{"compound": "VTiCN", "space_group": "R3m, #160", "system": "on the lattice of VHfCN", "method": "r2SCAN meta-GGA", "⟨dNN⟩ [angstrom]": 2.164, "avg. NN distance at the Ti site (6 neighbors) [angstrom]": 2.198}
{"compound": "Ni4Ag3In3", "space_group": "P2/m, #10", "method": "r2SCAN meta-GGA", "ΔEf [eV/atom]": 0.07}
{"compound": "BiInSe3", "space_group": "R3m, #160", "method": "DFT-LDA", "volume per atom [Å^3/atom]": 26.2}
{"compound": "ordered Sn0.5Si2.5N4", "space_group": "Pm, #6", "system": "+4.5% shear strain between [010] and [001]", "method": "DFT (PBEsol)", "electron effective mass m* [m0]": 0.51}
{"compound": "LuTaO4", "space_group": "Cmc2_1, #36", "system": "+2% uniaxial strain along [001]", "method": "HSE06 hybrid DFT", "computed lowest direct band-gap energy E_dir [eV]": 5.334}
{"compound": "Pt2TeSe6", "space_group": "P-31m", "method": "DFT (PBEsol)", "remark": "doubtful: differences from other cells or methods may come from unequal k-meshes, smearings or other settings", "Hill shear modulus [GPa]": 26.69, "Young's modulus (Voigt–Reuss–Hill average) [GPa]": 69.45, "C11 [GPa]": 129.6, "C12 [GPa]": 51.66, "C13 [GPa]": 47.77, "C33 [GPa]": 49.55}
{"compound": "CSe2", "space_group": "Pa-3, #205", "method": "HSE06 hybrid DFT", "computed lowest direct band-gap energy E_dir [eV]": 3.256}
{"compound": "Ti3CrTe6", "space_group": "R-3, #148", "method": "r2SCAN+rVV10", "volume per atom [Å^3/atom]": 25.6}